Simulation summary

Formula, Symmetry, Theory, Energy of formation [eV per atom]
lithium monoboride (LiB), P6₃/mmc, PET-OMAD-S (machine-learned potential), -0.13